formula & space group & method & μ0M [T] & DOS spin polarization at EF [%] \\
\hline
MnBe12 & I4/mmm & r²SCAN & 0.22 & 3 \\
Tl2CaIrO6 & P21/c & r²SCAN & 0.10 & -78 \\